DFT results

SnMnS$_4$ (P2/m, monoclinic) by PBEsol+DMFT → largest paramagnetic-state d-shell local moment at long times 3.105 μ_B, largest instantaneous d-shell moment m$_{inst}$ 3.345 μ_B
YPt2NiB (P4/mmm) by PBEsol+DMFT → largest paramagnetic-state d-shell local moment at long times 0.096 μ_B, largest instantaneous d-shell moment m$_{inst}$ 0.997 μ_B, quasiparticle mass renormalization 1.143
Li$_2$GeMoN$_4$ (I$\bar{4}$, tetragonal) by PBEsol+DMFT → largest paramagnetic-state d-shell local moment at long times 0.000 μ_B, largest instantaneous d-shell moment m$_{inst}$ 1.656 μ_B
MnLiCsTe$_2$ (I$\bar{4}$m2, tetragonal), -1.6% equibiaxial strain in (001) by PBEsol+DMFT (remark: not the ground state) → largest paramagnetic-state d-shell local moment at long times 4.807 μ_B, largest instantaneous d-shell moment m$_{inst}$ 4.827 μ_B
RhKF$_6$ (R$\bar{3}$, rhombohedral), pressurized to 15 GPa by PBEsol+DMFT → largest paramagnetic-state d-shell local moment at long times 1.646 μ_B, largest instantaneous d-shell moment m$_{inst}$ 2.012 μ_B
Zn$_3$PdNi$_2$ (P4/mmm, tetragonal) by PBEsol+DMFT → largest paramagnetic-state d-shell local moment at long times 0.051 μ_B, largest instantaneous d-shell moment m$_{inst}$ 0.883 μ_B, quasiparticle mass renormalization 1.173
PtCo$_2$FeN (P4/mmm, tetragonal) by PBEsol+DMFT → largest paramagnetic-state d-shell local moment at long times 2.458 μ_B, largest instantaneous d-shell moment m$_{inst}$ 2.737 μ_B
1T-PdSe$_2$ by PBEsol+DMFT → largest paramagnetic-state d-shell local moment at long times 0.020 μ_B, largest instantaneous d-shell moment m$_{inst}$ 0.952 μ_B, quasiparticle mass renormalization 1.033
In$_2$Co$_2$LaB (P4/mmm, tetragonal) by PBEsol+DMFT → largest paramagnetic-state d-shell local moment at long times 0.418 μ_B, largest instantaneous d-shell moment m$_{inst}$ 1.460 μ_B, quasiparticle mass renormalization 1.614
FePt3B2 (Fmm2) by PBEsol+DMFT → largest paramagnetic-state d-shell local moment at long times 2.225 μ_B, largest instantaneous d-shell moment m$_{inst}$ 2.555 μ_B
GaV$_6$Sb (Pm$\bar{3}$, cubic), same cell size and shape as V$_6$SnSb by PBEsol+DMFT → largest paramagnetic-state d-shell local moment at long times 0.433 μ_B, largest instantaneous d-shell moment m$_{inst}$ 1.962 μ_B, quasiparticle mass renormalization 1.435
Pt$_2$NbSe$_4$Te$_2$ (C2/m, monoclinic), same cell size and shape as VPt$_2$Se$_4$Te$_2$ by PBEsol+DMFT → largest paramagnetic-state d-shell local moment at long times 0.738 μ_B, largest instantaneous d-shell moment m$_{inst}$ 1.819 μ_B, quasiparticle mass renormalization 1.421
NbV2C2 (R-3m) by PBEsol+DMFT → largest paramagnetic-state d-shell local moment at long times 0.125 μ_B, largest instantaneous d-shell moment m$_{inst}$ 1.769 μ_B, quasiparticle mass renormalization 1.200
AlCo (P4/mmm, tetragonal) by PBEsol+DMFT → largest paramagnetic-state d-shell local moment at long times 0.135 μ_B, largest instantaneous d-shell moment m$_{inst}$ 1.317 μ_B, quasiparticle mass renormalization 1.386
Sn$_3$Co$_2$ (P$\bar{3}$m1, trigonal) by PBEsol+DMFT → largest paramagnetic-state d-shell local moment at long times 0.112 μ_B, largest instantaneous d-shell moment m$_{inst}$ 1.340 μ_B, quasiparticle mass renormalization 1.322
RuDyAsO (P4/nmm, tetragonal), same cell size and shape as LaRuAsO by PBEsol+DMFT → largest paramagnetic-state d-shell local moment at long times 0.087 μ_B, largest instantaneous d-shell moment m$_{inst}$ 1.484 μ_B, quasiparticle mass renormalization 1.160
V$_3$GeS$_8$ (Immm, orthorhombic) by PBEsol+DMFT → largest paramagnetic-state d-shell local moment at long times 1.091 μ_B, largest instantaneous d-shell moment m$_{inst}$ 1.987 μ_B, quasiparticle mass renormalization 2.021
Cu2SbNS8 (C2) by PBEsol+DMFT → largest paramagnetic-state d-shell local moment at long times 0.009 μ_B, largest instantaneous d-shell moment m$_{inst}$ 0.591 μ_B
NbHfSe$_4$ (P2/m, monoclinic) by PBEsol+DMFT → largest paramagnetic-state d-shell local moment at long times 0.237 μ_B, largest instantaneous d-shell moment m$_{inst}$ 1.707 μ_B, quasiparticle mass renormalization 1.132
NiBa$_3$O$_4$ (R$\bar{3}$c, rhombohedral), +2.4% strain along the [11$\bar{2}$0] axis, no transverse cell relaxation by PBEsol+DMFT → largest paramagnetic-state d-shell local moment at long times 1.881 μ_B, largest instantaneous d-shell moment m$_{inst}$ 1.925 μ_B
Mg4Mn4Si3Ge (I4mm), +0.5% uniaxial strain along [110] by PBEsol+DMFT (remark: not the ground state; doubtful: the result may owe much to the strain of another method's geometry) → largest paramagnetic-state d-shell local moment at long times 2.425 μ_B, largest instantaneous d-shell moment m$_{inst}$ 2.901 μ_B
FeGaLa$_2$O$_6$ (R$\bar{3}$, rhombohedral) by PBEsol+DMFT (remark: not the ground state) → largest paramagnetic-state d-shell local moment at long times 4.673 μ_B, largest instantaneous d-shell moment m$_{inst}$ 4.704 μ_B
Mg$_3$Co$_2$Nb$_3$ (P$\bar{6}$2m, hexagonal) by PBEsol+DMFT → largest paramagnetic-state d-shell local moment at long times 0.275 μ_B, largest instantaneous d-shell moment m$_{inst}$ 1.791 μ_B, quasiparticle mass renormalization 1.373
T′-CuLa$_2$O$_4$ (I4/mmm, tetragonal), -1.5% equibiaxial strain in (100) by PBEsol+DMFT → largest paramagnetic-state d-shell local moment at long times 0.159 μ_B, largest instantaneous d-shell moment m$_{inst}$ 0.735 μ_B, quasiparticle mass renormalization 1.496
LaFeGe (I41md) by PBEsol+DMFT (remark: not the ground state) → largest paramagnetic-state d-shell local moment at long times 2.208 μ_B, largest instantaneous d-shell moment m$_{inst}$ 2.538 μ_B
Ga$_2$TiIn (P4/mmm, tetragonal) by PBEsol+DMFT → largest paramagnetic-state d-shell local moment at long times 0.173 μ_B, largest instantaneous d-shell moment m$_{inst}$ 1.658 μ_B, quasiparticle mass renormalization 1.145
Al$_3$Co$_5$ (Im$\bar{3}$m, cubic) by PBEsol+DMFT → largest paramagnetic-state d-shell local moment at long times 1.533 μ_B, largest instantaneous d-shell moment m$_{inst}$ 1.838 μ_B, quasiparticle mass renormalization 4.399
RhLaAs (I4$_1$md, tetragonal) by PBEsol+DMFT → largest paramagnetic-state d-shell local moment at long times 0.075 μ_B, largest instantaneous d-shell moment m$_{inst}$ 1.175 μ_B, quasiparticle mass renormalization 1.069
InZnTiHf (P4mm, tetragonal), +2.4% equibiaxial strain in (001) by PBEsol+DMFT → largest paramagnetic-state d-shell local moment at long times 0.501 μ_B, largest instantaneous d-shell moment m$_{inst}$ 1.755 μ_B, quasiparticle mass renormalization 1.293
V$_2$W (Fd$\bar{3}$m, cubic) by PBEsol+DMFT → largest paramagnetic-state d-shell local moment at long times 0.085 μ_B, largest instantaneous d-shell moment m$_{inst}$ 1.840 μ_B, quasiparticle mass renormalization 1.160
Ba2TiTaO6 (P4/mmm) by PBEsol+DMFT → largest paramagnetic-state d-shell local moment at long times 0.283 μ_B, largest instantaneous d-shell moment m$_{inst}$ 1.289 μ_B, quasiparticle mass renormalization 1.387
W$_7$Nb (P4/mmm, tetragonal) by PBEsol+DMFT → largest paramagnetic-state d-shell local moment at long times 0.000 μ_B, largest instantaneous d-shell moment m$_{inst}$ 1.693 μ_B, quasiparticle mass renormalization 1.009